First-principles data

## monoclinic hafnium oxide, nitrogen-titanium pair (N_O–Ti_Hf)
HSE06 hybrid DFT results
net spin moment (charge +3): 0 μB
net spin moment (charge +2): 1 μB
net spin moment (charge -1): 0 μB
net spin moment (charge -2): 1 μB
net spin moment (charge -3): 2 μB